Q: What does GGA-PBEsol give for Fr2PdF5 in P4/mmm?
A: The formation energy is -2.13 eV per atom.

Q: What does PET-OMat-S (machine-learned potential) give for Sc4Ir3Pd in Cmmm?
A: The formation energy is -0.99 eV per atom.

Q: What does MACE-MPA-0 (machine-learned potential) give for ScPd2Co in P4/mmm?
A: The formation energy is -0.54 eV per atom.

Q: What does r²SCAN give for Pt2AgIn4 in R-3m?
A: The formation energy is -0.43 eV per atom.

Task: estimate the HSE result for Na2PbI4 in Imma.
Answer: formation energy -1.14 eV per atom

Q: What does LDA give for Au4NiCd in P4/mmm?
A: The formation energy is -0.04 eV per atom.

Q: What does r²SCAN give for CoNiC2 in Pm?
A: The formation energy is 0.65 eV per atom.

Task: estimate the GGA-PBEsol result for Mn5Co in Cmmm (remark: doubtful: the run may have ended in a false, metastable or unconverged electronic or spin state).
Answer: formation energy -0.01 eV per atom